When Ni4CoAl5 [P4/mmm] (on the lattice of Ni4AgAl5) is calculated with MS-PBEl, the density of states within about 0.2 eV of the Fermi level is 0.454 states/eV per atom.

When Ta3Ir4Al [P4/mmm] is calculated with r2SCAN, the density of states within about 0.2 eV of the Fermi level is 0.571 states/eV per atom.

When Na2LiNiH6 [Fm-3m] is calculated with r²SCAN+rVV10, the density of states within about 0.2 eV of the Fermi level is 0.242 states/eV per atom.

We ran PBEsol+SOC on RuFe2ZnC [P4/mmm] (ε = +3.6% along [001], all other strain components zero) and found that its density of states within about 0.2 eV of the Fermi level is 0.670 states/eV per atom, its largest spin moment on one atom is 1.912 μB and its largest orbital moment on one atom, in size is 0.062 μB.

When V2CrMn3 [R-3m] is calculated with TM, the density of states within about 0.2 eV of the Fermi level is 1.648 states/eV per atom.

We ran PBEsol on WC [I41/amd] and found that its density of states within about 0.2 eV of the Fermi level is 0.474 states/eV per atom.

When PtNiF2 [R-3m] (+1.2% isotropic strain within the (0001) plane) is calculated with rev-vdW-DF2, the density of states within about 0.2 eV of the Fermi level is 0.715 states/eV per atom, the mean Fermi velocity is 2.668 10⁵ m/s, the spin polarisation near the Fermi level is 3.13 %, the largest spin moment on one atom is 1.602 μB, the energy relative to the unstrained cell is 2.223 meV/atom and the mean in-plane stress, positive in tension is 2.360 GPa.

When La5CoSn [P4/mmm] (-3.6% isotropic strain within the (001) plane) is calculated with LDA (remark: doubtful), the density of states within about 0.2 eV of the Fermi level is 1.142 states/eV per atom.